Simulation summary

r2SCAN meta-GGA gives Ti4GeC3 (space group P63/mmc) a shear modulus of 153 GPa, a modulus of elasticity of 365 GPa, a negative ratio of transverse to axial strain of 0.20, a density ρ of 5.31 g/cm^3, a bulk modulus of 201 GPa and an A^U of 0.01.

r2SCAN meta-GGA gives InPd$_8$Sn$_2$ (space group C2/m) an absorption cross section per particle volume (C$_{abs}$/V) for a small sphere immersed in water, 400 to 700 nm of 22 μm²/μm³ and an absorption cross section per particle volume (C$_{abs}$/V) for a small sphere immersed in water, 700 to 1350 nm of 6.0 μm²/μm³.

r2SCAN meta-GGA predicts that AgCa$_2$Ga (space group Fm$\bar{3}$m) has an ε′(633 nm) of -2.3 and an imaginary relative permittivity (2nk) at 633 nm of 5.7.

r2SCAN meta-GGA predicts that Cs$_4$Ge$_2$O$_7$Pd (space group P$\bar{1}$) has an effective mass of electrons of 3.60 mₑ.